Simulation summary

* polar orthorhombic (Pca21) ZrO2 with Ti on 6.25% of the cation sites, (111) film at 0% biaxial strain, one quasi-random Zr30Ti2O64 cell: r2SCAN+rVV10 (remark: not checked against measurements) mean static dielectric constant at fixed strain 27.6, film k value (static, out-of-plane, fixed strain) 27.1, mean optical dielectric constant 5.17, static dielectric constant along the long a axis at fixed strain 22.8, ε$_{22}$^S (static) 29.7, static dielectric constant along the polar c axis at fixed strain 30.2
* gaseous PH(SiH3)⁺, singlet, rearranged, cation of: hydrido(silyl)phosphorus: ωB97X-D3(BJ) Hirshfeld partial charge on phosphorus 0.18 e
* aqueous Si(NHSiH$_3$)$_2$(OH)-OSiH$_3$ + H$_3$PO$_4$ reaction (Si–O cleavage, silicon oxynitride cluster model), 3 extra explicit H2O, [etchant] = 1 M, associative pathway: ωB97M-V/SMD//B3LYP-D4 (remark: this method missed its lab check; the change with temperature is unreliable) effective activation Gibbs energy at 80 °C (maximum rise above the lowest preceding minimum, reactants included) 73.3 kJ mol⁻¹, log₁₀(k$_{TST}$/s⁻¹) per bond (80 °C, [etchant] = 1 M) 2.0, effective activation Gibbs energy at 160 °C (maximum rise above the lowest preceding minimum, reactants included) 93.3 kJ mol⁻¹, log₁₀(k$_{TST}$/s⁻¹) per bond (160 °C, [etchant] = 1 M) 1.7
* first transition state in the aqueous cleavage of the Si-Si bond of Si(SiH3)(SnH3)(OH)-SiH3 (a cluster model of SiGeSn) by HF, 3 further explicit waters, etchant at 1 mol/L, associative path; at this point: Si-F forms and 2 H transfers: ωB97M-V/SMD//B3LYP-D4 bond order (Wiberg) of the Si–Si linkage to the departing fragment 0.95, partial charge on the central Si from IAO population analysis 0.62 e, leaving Si atom charge (IAO) 0.34 e, Wiberg bond index of the forming Si–F bond 0.21
* amorphous 10:1:1 indium-gallium-zinc oxide, defect-free: HSE06 on r2SCAN geometries (remark: such values missed their lab check, which had only other elements; a learned potential made the glass) ¹¹⁵In ⟨abs(C_Q)⟩ (mean over 4 quenched cells) 207 MHz, mean ¹¹⁵In NQCC magnitude (C_Q, lowest of 4 quenched configurations) 201 MHz, ¹¹⁵In ⟨abs(C_Q)⟩ (max over 4 quenched cells) 212 MHz, scatter (1σ) of the mean size of the quadrupole coupling C_Q of ¹¹⁵In (over 4 quenched samples) 4 MHz
* slab model of the monoclinic ZrO$_2$ (111) surface (P21/c, free-standing, 6 cation layers), adsorbate-free: r2SCAN+rVV10 (remark: not checked against measurements) γ$_{surf}$ (mean of both faces) 1.6 J/m^2, energy difference E − E$_m$ (m: bulk monoclinic P21/c phase) 402.5 meV per cation, absolute electrostatic potential energy difference between the vacuum regions on either side of the slab 0.00 eV
* cubic boron monoarsenide, point defect Sn$_\text{As}$, q = -1: PBEsol (partly with r2SCAN force constants) + T-matrix (remark: not checked against measurements) resonance frequency for phonon scattering 3.7 THz
* a proton bound to O at the 180° domain wall on (100) in polar orthorhombic (Pca21) Hf0.5Zr0.5O2, with the tetragonal pattern reversed and the polar layers in register, cations ordered in planes that alternate along c, charge +1, defect at (0.25, 0.75, 0.25) of the non-polar parent's cell, 3-fold O site, one defect per 51 Å² of wall, wall moving with oxygen crossing the cation plane: r2SCAN on r2SCAN+rVV10 geometries (remark: not checked against measurements; uncorrected for its images' field, which can attract the wall) energy barrier for the domain wall to step through the defect in the easier direction 0.013 eV, barrier to the wall stepping through the defect in the less favourable direction 0.236 eV, overall energy barrier for the domain wall to pass the defect, easier direction 0.468 eV, highest overall energy barrier for domain-wall motion past the defect in the harder direction 0.480 eV
* MgAl$_2$O$_4$, amorphous phase: r2SCAN on r2SCAN+rVV10 cells (remark: a learned potential made the glass) static dielectric constant 8.49, electronic dielectric constant 2.79
* solution-phase reaction H$_2$O + SiH(OH)(SiH$_3$)(SnH$_3$) → Si(OH)$_2$(SiH$_3$)(SnH$_3$) + H$_2$ (solvent: water), 1 M in pure H2O, no dissociation, no explicit solvent waters: PBE0-D3(BJ)/SMD//B3LYP-D4 (remark: checked against only a few measurements) ΔG of reaction (25 °C) -65.3 kJ mol⁻¹
* near-interface oxygen vacancy at SiO$_2$/4H-SiC(1$\bar{1}$00), 1.2 Å deep in the a-SiO$_2$ layer measured from interface 2, bonded to 2 Si: r2SCAN (remark: one site in one model; the defect moves or rebonds away from this site; the same calculation in HSE06 missed its lab check) E$_t$ − E$_v$ (0/-2), 4H-SiC 2.00 eV
* SiMe2(NMe2)2 adsorbed on bare C54-TiSi2(001), molecularly adsorbed at 0.64 per nm²: rev-vdW-DF2 (remark: the thin slab distorts; the surface is metastable, as it has a lower form) shortest bond from adsorbate N to surface Ti 2.47 Å
* defect complex of an oxygen vacancy and an added hydrogen atom near the a-HfO$_2$/a-SiO$_2$ heterointerface, 1.2 Å from interface 1 on the amorphous HfO$_2$ side: HSE06 (remark: one site in one model; includes a wider rearrangement of the stack; its rebonding leaves an atom further out short of a bond; its depth differs with its charge; this method missed its lab check) +1/-1 CTL referenced to the VBM of amorphous HfO$_2$ 4.55 eV
* polar Pca2₁ Hf$_{0.5}$Zr$_{0.5}$O$_2$ containing Ba on 3.12% of cation sites together with compensating O-site vacancies on 1.56% of O sites, (001) film, +1% epitaxial strain, one Zr$_{16}$Hf$_{15}$BaO$_{63}$ SQS supercell: r2SCAN+rVV10 density (ρ) 7.990 g/cm³, ω$_{eff}$ of the polar phonons 291 cm^-1
* dissociative attachment process e + CClBr$_2$I → Cl + CBr$_2$I⁻ in the gas phase: B2GP-PLYP-D3(BJ)//ωB97X-D3(BJ) (remark: not checked against measurements) thermochemical reaction threshold ΔE(0 K) 0.52 eV
* atomic oxygen adsorbate on unpassivated GaAs(110), 0.74 adsorbates per nm²: r2SCAN+rVV10 (remark: a bond of the surface opens) adsorbate net charge from Bader analysis -1.20 e, VL shift upon adsorption 0.09 eV, unsigned net spin moment of the adsorbate by Hirshfeld population analysis 0.00 μ_B
* transition state of the gas-phase protolysis SiH3N(CH3)2 + N2H4 → SiH2(N(CH3)2)(NHNH2) + H2, via the spin-singlet route: ωB97X-D3(BJ) d(Si–H) of the breaking bond 1.90 Å, bond order (Mayer) of the Si–H bond undergoing cleavage 0.45, d(H–N) of the breaking bond 1.22 Å, bond order (Mayer) of the H–N bond undergoing cleavage 0.47, Si···N separation in the nascent bond 1.87 Å, MBO of the forming Si–N bond 0.77
* 4H-carborundum (P6$_3$mc, No. 186), nearest-neighbor N$_\text{C}$–B$_\text{C}$ pair, 4H polytype, charge +1, spin 1/2, on the hexagonal site of C and the quasi-cubic site of C, about C1 symmetry, nucleus: C with 4 Si at 1.88 to 1.93 Å, 3.06 Å from the atom with the most spin: PBEsol on HSE06 geometries isotropic HFCC for ¹³C 9.56 MHz, axial component b of the carbon-13 hyperfine tensor (A∥ = a + 2b) 8.65 MHz, Voronoi atomic spin population ρ 0.081 electrons
* Ti(cyclo[CCHCHCHCH])Cp adsorbed on N/Ti-terminated TiN(100): optB88-vdW//rev-vdW-DF2 (remark: the same calculation in rev-vdW-DF2 missed its lab check) formation energy E$_f$ with respect to solid titanium and gaseous CH$_4$ and H$_2$ 9.47 eV
* Cl-atom loss on electron ionization of gaseous TiCl$_2$(OH)$_2$ (products: TiCl(OH)$_2$⁺ + Cl + 2 e⁻): B2GP-PLYP-D3(BJ)//ωB97X-D3(BJ) (remark: not checked against measurements) thermochemical reaction threshold ΔE(0 K) 11.96 eV
* the first intermediate in the aqueous cleavage of the Ge-N bond of Ge(OH)3-NH2 (a cluster model of the oxidised surface of a nitride of Ge) by H2O2 (keeping its O-O bond), 3 further explicit waters, etchant at 1 mol/L, associative path; at this point: adduct: ωB97M-V/SMD//B3LYP-D4 Ge(central)–N(leaving) Wiberg index 0.45, partial charge on the central Ge from IAO population analysis 1.71 e, leaving N atom charge (IAO) -0.74 e
* second intermediate in the aqueous cleavage of the Si-O bond of SiF3-OSi(OH)3 (a cluster model of SiO2) by NH2OH (by its O), 3 further explicit waters, etchant at 1 mol/L, associative path; at this point: adduct: ωB97M-V/SMD//B3LYP-D4 Si(central)–O(leaving) Wiberg index 0.57, partial charge on the central Si from IAO population analysis 1.94 e, leaving O atom charge (IAO) -1.04 e
* polar orthorhombic (Pca21) Hf0.5Zr0.5O2 with Nd on 18.8% of the cation sites and compensating vacancies on 4.69% of the O sites, stress-free, one quasi-random Hf13Zr13Nd6O61 cell, single domain, axis 1 the long one and 3 along the polarization as counted from fluorite: r2SCAN+rVV10 (remark: not checked against measurements; the polar phase is strongly distorted) d33 0.1 pm/V, d31 2.4 pm/V, d32 -1.6 pm/V, d15 4.4 pm/V, d24 11.2 pm/V, d33,f piezo coefficient of a clamped thin film (c-axis direction) 0.20 pm/V
* L12 NbRu3 (Pm-3m), (111) top surface, current along [10-1], single crystal with fully diffuse surfaces: r2SCAN + a Boltzmann size-effect model (remark: not checked against measurements; its bulk resistivity comes from a calculation that missed its lab check) resistivity at 295 K for a film thickness of 5 nm 18.1 micro-ohm cm, resistivity at 295 K for a film thickness of 10 nm 15.4 micro-ohm cm, resistivity at 295 K for a film thickness of 20 nm 14.1 micro-ohm cm